Formula; System; Theory; Remark; Free energy of the pre-reaction complex with respect to the isolated reactants at 25 °C [kJ mol⁻¹]; Relative Gibbs free energy of TS1 (Si-O bond forming and 2 H transfers, 25 °C, separated reactants set to zero) [kJ mol⁻¹]; Gibbs free energy of the intermediate (adduct) relative to the separated reactants at 25 °C [kJ mol⁻¹]; Relative Gibbs energy of TS2 at 25 °C (Si-Si bond cleavage and 3 H transfers, separated reactants = 0) [kJ mol⁻¹]; Product-complex free energy at 25 °C, referenced to the free reactants [kJ mol⁻¹]
Si–Si bond rupture on H₂O attack in aqueous medium (silicon represented by the cluster Si(SiH3)(OH)F–SiH3); model with 3 extra explicit waters, reacting associatively in pure water; LC-ωPBE-D3(BJ)/SMD//B3LYP-D4; this method missed its lab check; 11.0; 56.8; 57.6; 94.9; -99.9